r²SCAN predicts that Bi incorporated on the Ti sublattice (BiTi) (site 1 of 4) in HfTi$_4$NbN$_6$ in P3m1 (1 in 16) (remark: doubtful: the cells may differ in a second way, such as a distortion that only some of them made, so their differences needn't come from the stated change) has a substitution energy of 9.17 eV.